Simulation summary

Compound & Space group & System & Functional & Result \\
\hline
Ta6NiPt & Pm-3 & - & DFT-PBEsol & volume 16.5 Å³/atom \\
CaTiF$_{6}$ & Fm-3m & +2% uniaxial strain along [110] & DFT-r2SCAN & density 2.389 g/cm³; mean distance to the nearest neighbour 1.918 Å; shortest distance from F to its first shell of neighbours 1.870 Å; longest distance from F to its first shell of neighbours 1.871 Å; mean transverse strain -0.825 % \\